DFT results

- NiSeSn (P2₁3, cubic): r²SCAN+rVV10 magnetic moment 0.0 μB/atom
- In₂LuS₄ (Imma, orthorhombic): r²SCAN+rVV10 volume 24 Å³/atom
- Pd2CuSn (P4/mmm), (101) surface: r2SCAN surface energy 1.2 J/m2
- B₈La₂O₁₅ (P2/c, monoclinic): r2SCAN formation energy -2.9 eV/atom
- AgAu3O6 (P1), temperature: 900, bands: hse06, carriers: electrons, doping: 19: AMSET without the carriers' screening of phonons (r²SCAN's bands fitted to HSE06's, with spin-orbit coupling) rate at which polar phonons scatter electrons in the pure crystal at 900 K 83.8 per ps, conductivity with 10¹⁹ electrons per cm³ at 900 K by AMSET 5 S/cm, Seebeck coefficient with 10¹⁹ electrons per cm³ at 900 K by AMSET -525 μV/K
- FeK₂O₃ (Cmcm, orthorhombic): r²SCAN+U volume 15 Å³/atom
- Cu₂Li₅Si₂ (P-3m1, trigonal): r2SCAN shear modulus 40 GPa, Young's modulus 96 GPa
- AsCoV (F-43m, cubic): r2SCAN density 7.35 g/cm³, energy above competing phases 69 meV/atom, cohesive energy 4.46 eV/atom, states at Fermi level 0.80 per eV per atom
- t-HfO₂: r2SCAN electronic permittivity 4.73, lowest optical vibration at Γ 60 cm⁻¹, highest vibration at Γ, with the longitudinal shift 724 cm⁻¹, mean frequency of the polar vibrations 62 cm⁻¹ [measured: HfO2 (phase not stated): electronic permittivity 4 (refractive index squared)]
- Ba2SrC6F5 (P-6m2), compare: mixture: LDA against the same mixture relaxed again energy in LDA above the mixture of its competing phases 30 meV per atom
- Ga4SnSb3 (I-42m): Meep, on r²SCAN wire-grid extinction ratio at 365 nm 53.3 dB, wire-grid transmittance at 365 nm 59 %
- Ti5Sn2H8 (P4/mmm): PBEsol formation energy -0.5 eV/atom